HSE06+SOC predicts that CdTe/Cd0.125Mg0.875Te on Cd0.6875Mg0.3125Te(001) has an electron barrier from the first layer into the second of 0.811 eV, a hole barrier from the first layer into the second of 0.585 eV, a calculated first layer's gap of 1.26 eV and a calculated second layer's gap of 2.66 eV.

HSE06+SOC gives a ZnO/CdxZn1−xO (x = 0.25) heterostructure grown on ZnO(10−10) an electron barrier from the first layer into the second of -0.520 eV, a calculated first layer's gap of 2.47 eV and a calculated second layer's gap of 1.92 eV.

HSE06+SOC gives a CdTe/Zn0.125Cd0.125Mg0.75S0.125Te0.875 heterostructure grown on CdTe(001) an electron barrier from the first layer into the second of 0.594 eV, a hole barrier from the first layer into the second of 0.398 eV, a calculated first layer's gap of 1.27 eV and a calculated second layer's gap of 2.26 eV.